tetragonal Pd1 Ru3 Sc4 in I4/mmm, #139 was studied in GAM (remark: doubtful), where its energy relative to the P4/mmm order equals 2.022 meV/atom.